crystal; space group; system; theory; remark; defect formation enthalpy ΔHf [eV]
La2AuSb4; P-4m2; neutral Au vacancy, 28-atom cell, from the pure elements; HSE06; doubtful: it includes the strain energy of another functional's geometry; 1.24